transition-state theory on HSE06-D3(BJ)//r2SCAN+rVV10 with a CCSD(T) cluster correction gives the etch step (*Si)GeH(OH)2 → *Si(OH) + GeH(OH)(g) (GeH(OH) leaving) on Si(111), with one H on each top Si atom (1.15 nm² cell) (remark: r2SCAN+rVV10 missed its lab check on barriers) a log10 of the first-order rate constant (s⁻¹) for crossing the reaction barrier at 25 °C of -9.6, a log10 of the first-order rate constant (s⁻¹) for crossing the reaction barrier at 250 °C of -0.1 and a log10 of the first-order rate constant (s⁻¹) for crossing the reaction barrier at 600 °C of 5.0.
transition-state theory on ωB97M-V//r2SCAN+rVV10 gives the ligand transfer O* + NbF5 → O-NbF4* + F*, which hands F to a top Al atom (originally bonded to 3 O) on clean α-Al2O3(0001) surface (1.37 nm² cell) (remark: not checked against measurements; a higher saddle may lie on the way) a log10 of the rate constant (s⁻¹) from the adsorbed state at 150 °C of 11.8 and a log10 of the rate constant (s⁻¹) from the adsorbed state at 250 °C of 12.1.